r²SCAN+rVV10 predicts that an Al atom (bonded to 3 N, and to O of the surface) of intact adsorbed Al(NMe2)3 on α-Al2O3 (0001) (hydroxylated, bridging OH: 15.3 nm⁻²) (coverage 0.73 per nm²) has a d_min(Al–N) of 1.84 Å, a longest Al-N bond distance of 1.87 Å, an interatomic distance of the Al-O bond (adsorbate to substrate) of 1.89 Å and a height along the surface normal, measured from the adsorbate-free slab's topmost heavy atom of 2.1 Å.